crystal; space group; system; theory; remark; result
Mg2AgAlSe4; I-42m; (100) surface, 11.9 Å film; r²SCAN; -; electron affinity 4.55 eV
Sn2Ge2STe3; No. 6; S_Te^{0} (next to 2 Ge and 1 Sn), 32 atoms/cell; r2SCAN+rVV10; -; "average outward displacement of the defect's nearest neighbors -0.210 Å; maximum atomic displacement in the host lattice 0.235 Å"
Ti6BSb2; No. 189; -; TM; -; D(E) averaged from about 0.4 eV below to about 0.4 eV above E_F 0.651 states/eV per atom
Pd4Ga3Ge; No. 146; Li_Ga, sublattice concentration 1/12; GGA-PBEsol; -; D(E) averaged from about 0.4 eV below to about 0.4 eV above E_F 0.197 states/eV per atom
Ir3PtCu4; No. 12; Ag_Ir (next to 8 Cu, 2 Ir and 2 Pt), x_Ag = 16.7%; HISS; -; D(E) averaged from about 0.4 eV below to about 0.4 eV above E_F 0.454 states/eV per atom
RbMgCl3 (rubidium magnesium chloride); No. 194; v_Rb^{0} (site 2 of 2), 40 atoms/cell; DD-r2SCANH; doubtful: the k-mesh, or the interpolation on it, may be too coarse; computed ε(lowest unoccupied) − ε(highest occupied) 0.759 eV
Au3Sn2Bi; P21/m; (010) surface, 4.2 Å film; GGA-PBEsol; -; "mean nearest-neighbour distance 2.698 Å; vertical distance between the film's topmost and bottommost nuclei 2.753 Å; minimum distance between any two atoms 2.658 Å"
SrLaCu2Sb2; No. 164; (11-20) slab, 8.8 Å thick layer; HSE; doubtful: it includes the strain energy of another functional's geometry; γ_surf 0.93 J/m²
Hf3Fe2Ni; No. 123; Ni_Fe^{0}, 24-atom cell, chemical potentials of the pure elements; MACE-MPA-0 (machine-learned potential); -; defect formation energy -0.18 eV
Rb2NbO3F; No. 107; -; r2SCAN+D3(BJ); -; formation energy per atom -2.82 eV per atom
Cd2HgS2Se; No. 44; (010) slab, 8.4 Å thick layer; HSE; -; electron affinity 4.25 eV
TiMo3Te8; No. 8; Mo_Te^{0} (site 1 of 4), 24-atom cell, chemical potentials of the pure elements; HSE; doubtful: it includes the strain energy of another functional's geometry; defect formation energy 3.75 eV